Calculated properties

r²SCAN+rVV10 predicts that ScPtGa (space group Pnma) has a modulus of elasticity in shear of 41 GPa and an elastic modulus of 113 GPa.
Boltzmann equation in r²SCAN predicts that ScO2 (scandium dioxide) (space group C2/m) has a fraction of the phonon thermal conductivity carried by interband tunneling at 300 K (r2SCAN BTE) of 1.03 %, a ratio of largest to smallest principal lattice thermal conductivity at 300 K from the phonon Boltzmann equation at the r²SCAN level of 1.18, a lowest directional κ_L at 300 K (r2SCAN, phonon BTE) of 22.35 W m⁻¹ K⁻¹, a mean fractional phonon linewidth at T = 300 K from r²SCAN Boltzmann transport calculations of 0.84 %, a lattice thermal conductivity (κ_xx + κ_yy + κ_zz)/3 at 300 K (r2SCAN, BTE) of 24.37 W m⁻¹ K⁻¹ and a r2SCAN orientationally averaged lattice thermal conductivity κ_lat for 20 nm grains at 300 K of 10.2 W m⁻¹ K⁻¹.
PBE0 gives CsSrLaF6 (space group P-6) a ΔH_f of -3.90 eV atom⁻¹.
r2SCAN gives ZnTe6O13 (space group R-3) an electronic part of the relative permittivity (ε_el) of 4.91, a lowest zone-centre optical mode frequency of 52 cm⁻¹, an ω_max(Γ) with LO–TO splitting of 788 cm⁻¹, a wavenumber of the lowest infrared-active vibration of 56 cm⁻¹ and a static birefringence Δn(0) of 2.28.
a model fitted to full electron-phonon transport (PBEsol, on bands fitted to HSE06's) gives SrZn2O3 (space group Pmn21) (carriers: electrons) a maximum power factor S²σ with electrons as carriers of 3 μW/(cm K²).
r2SCAN predicts that Ca5Ge3 (space group I4/mcm) has a ΔH_f of -0.73 eV atom⁻¹.
r²SCAN+U, for one domain at 0 K gives PbNi2V2O8 (lead nickel vanadate) (space group I41cd) an absolute value of the piezoelectric charge constant d_33 along the c axis of 2.0 pC/N.
r2SCAN predicts that TmIr3Ge7 (space group R-3c) has a mean atomic volume of 16.7 A^3/atom.